According to r²SCAN+rVV10 shifted to the HSE06 gap, C12H6Br4O4S (space group C2/c) has an E_onset (direct absorption, α = 1/μm) of 4.19 eV, a calculated absorption onset relative to the band gap of 0.14 eV, an E_onset (direct absorption, α = 10/μm) of 4.25 eV, an optical absorption coefficient for vertical transitions at a wavelength of 589 nm of 0.00 per μm and a η_max of an ideal 0.5 μm thick solar cell (direct transitions only) of 0.0 %.
According to r²SCAN shifted to the HSE06 gap, ZnAl2Se4 (zinc aluminum selenide) (space group I-42m) has an E_onset (direct absorption, α = 1/μm) of 3.15 eV, a calculated absorption onset relative to the band gap of 0.08 eV, an E_onset (direct absorption, α = 10/μm) of 4.12 eV, an optical absorption coefficient for vertical transitions at a wavelength of 589 nm of 0.00 per μm and a η_max of an ideal 0.5 μm thick solar cell (direct transitions only) of 3.0 %.